DFT results

| compound | symmetry | system | functional | remark | result |
|---|---|---|---|---|---|
| In2AlN3 | P-3m1, #164 | external pressure of 6 GPa | DFT-r2SCAN | without LO-TO splitting | maximum zone-center phonon frequency (no LO-TO splitting) 655 cm-1 |
| SrCdCu4O6 | Pmm2 | - | r2SCAN+D3(BJ) | - | D(E) averaged from about 0.4 eV below to about 0.4 eV above EF 0.289 states/eV per atom |
| Ga4AlSb5 | Imm2 | - | r2SCAN+D3(BJ) | - | formation enthalpy -0.21 eV per atom |
| SrLaAgSe3 | C2/m, #12 | - | PET-OMAD-S (machine-learned potential) | - | formation enthalpy -1.48 eV per atom |
| CaSe (calcium monoselenide) | P63/mmc, #194 | - | DFT-r2SCAN | - | volume per atom 31.9 A^3/atom |
| BiAlS3 | P21/m, #11 | - | DFT-PBEsol | - | hole effective mass (harmonic mean over directions) 0.476 mₑ; VRH shear modulus G 21.78 GPa; Hill-averaged Young's modulus 55.99 GPa; ν_VRH 0.285; isotropic aggregate VP 3.884 km s⁻¹ |
| CdPd2Cu | Fm-3m | on the lattice of ZnPd2Cu | DFT-r2SCAN | - | lowest zone-center optical phonon frequency (negative if imaginary) 184.2 cm-1 |
| 2H-metallic silver | - | +2.25% shear deformation between [0001] and [11-20] | EAM (force field) | without LO-TO splitting | maximum zone-center phonon frequency (no LO-TO splitting) 172 cm-1 |